First-principles data

formula & space group & method & result \\
\hline
Li2W(PO4)2 & P2_1/c, #14 & r2SCAN+U & hole mass 14° off [10−1] 2.9 m₀; hole effective mass along the b axis 7.3 m₀; hole mass 21° off [101] 8.9 m₀ \\
La6P2TeSe3 & C2/m & r2SCAN+rVV10 & unscreened Drude plasma energy 3.04 eV; minimum Drude plasma frequency over polarization directions 2.61 eV; lowest plasmon frequency 1.69 eV; photon-energy span of the clear window above the plasmon 0.00 eV; solar energy absorption of an opaque layer 55 %; fraction of daylight transmitted by a 10-nm-thick film 78 % \\
Hf3SiO8 & P-43m, #215 & r2SCAN shifted to the HSE06 gap & refractive index n (λ → ∞) 2.03; optical dielectric constant 4.10; n at 589 nm 2.05; Abbe number 55; E_onset (direct absorption, α = 1/μm) 6.09 eV; calculated blueshift of the absorption onset from the bandgap 0.06 eV \\
Ca2NiCoN2 & P4_2/mnm, #136 & DFT-r2SCAN & E_form -0.73 eV per atom \\
Tl5Se2Br & I4/mcm, #140 & r2SCAN+rVV10 shifted to the HSE06 gap & n(E ⊥ c) at 589 nm 4.23; refractive index at 589 nm for light polarized along c 3.98 \\
Ta3Zn4 & I4/mmm, #139 & DFT-r2SCAN & reflectance (λ = 450 nm) 49 %; reflectance (λ = 550 nm) 50 %; reflectance (λ = 633 nm) 50 %; reflectance (λ = 650 nm) 50 % \\
IrBrCl3 & Cc, #9 & r2SCAN+rVV10 & net spin moment 0.00 μB per atom \\
C6H8Cl2N2Pt & P2/c & r2SCAN+rVV10 & cohesive energy E_c including the spin-orbit interaction 4.58 eV per atom \\
aluminum telluride & Cc, #9 & r2SCAN+rVV10 shifted to the HSE06 gap & refractive index n (λ → ∞) 2.71; optical dielectric constant 7.36; n at 589 nm 3.00; long-wavelength birefringence 0.013; double refraction for 589 nm light 0.061; E_onset (direct absorption, α = 1/μm) 2.55 eV \\
Na2PbPuF8 & Pmmm, #47 & DFT-r2SCAN & E_form -3.27 eV per atom \\
ordered YGa0.75Al0.25 & Pmm2, #25 & DFT-r2SCAN & G 46.5 GPa; tensile modulus 114 GPa; Poisson ratio (ν) 0.23; ρ 5.06 g/cm³; inverse volume compressibility 70.1 GPa; A_U 0.47 \\
Sr2Sb2O2Te3 & C2/m, #12 & r2SCAN+rVV10 & number of electrons in occupied 5s states per Te atom 1.8; barycentre of the filled part of the Te 5s band referenced to the valence band edge E_v -11.34 eV; number of electrons in occupied 5p states per Te atom 4.7; barycentre of the filled part of the Te 5p band referenced to the valence band edge E_v -2.69 eV \\
Cs11Tl6Cl29 & C2/m, #12 & r2SCAN+rVV10 shifted to the HSE06 gap & refractive index n (λ → ∞) 1.85; optical dielectric constant 3.41; n at 589 nm 1.92; long-wavelength birefringence 0.010; double refraction for 589 nm light 0.011; E_onset (direct absorption, α = 1/μm) 2.87 eV \\
Na5B2P3O13 & P21 & DFT-HSE06 & calculated VBM–CBM gap 7.14 eV \\
La2RhAl3 & P6_3/mmc, #194 & DFT-r2SCAN & colour parameter L* 80; a* coordinate in CIELAB color space -1; CIELAB b* 0.00; C*_ab 1 \\
CaAuIn4 & Cmcm, #63 & DFT-r2SCAN & DOS(E_F) 0.25 per eV per atom \\
ScTi2Ni2 & P4/mbm, #127 & DFT-r2SCAN & number of electrons in occupied 3d states per Sc atom 1.9; DOS-weighted average of E − E_F over occupied Sc 3d states -1.60 eV; number of electrons in occupied 3d states per Ti atom 3.0; DOS-weighted average of E − E_F over occupied Ti 3d states -1.79 eV; number of electrons in occupied 3d states per Ni atom 8.8; DOS-weighted average of E − E_F over occupied Ni 3d states -2.43 eV \\
Ti9C2N4 & P-3c1, #165 & DFT-r2SCAN & mean atoms-in-molecules (AIM) basin volume for Ti 10.7 Å^3; mean atoms-in-molecules (AIM) basin volume for C 13.9 Å^3; mean atoms-in-molecules (AIM) basin volume for N 11.8 Å^3 \\
YFe4Sb2 & P4_2/mnm, #136 & DFT-r2SCAN & closest Fe–Fe contact distance 2.40 Å; nearest-neighbour Fe–Sb distance 2.65 Å; nearest-neighbour Y–Sb distance 3.12 Å \\
Ca2AgIn7 & P-4m2, #115 & DFT-r2SCAN & spectral width of the indefinite-permittivity range 0.12 eV; interband ε_2 averaged over 800–2500 nm 32 \\
Sc2Co2Ga3 & C2/m, #12 & DFT-r2SCAN & E_form -0.47 eV per atom \\
Mg5Rh4Pt & P4/mmm, #123 & DFT-r2SCAN & interband imaginary permittivity ε″ at 0.5 eV 80; interband imaginary permittivity ε″ at 0.75 eV 31; interband imaginary permittivity ε″ at 1 eV 22; interband imaginary permittivity ε″ at 1.25 eV 14; interband imaginary permittivity ε″ at 1.5 eV 12; interband imaginary permittivity ε″ at 2 eV 13 \\
CaAu6Sn & P-1, #2 & DFT-r2SCAN & ρλ along the worst axis 20.8 ×10⁻¹⁶ Ω m² \\
RbKMoSe4 & P2_1/m, #11 & r2SCAN+rVV10 & E_form -0.97 eV per atom \\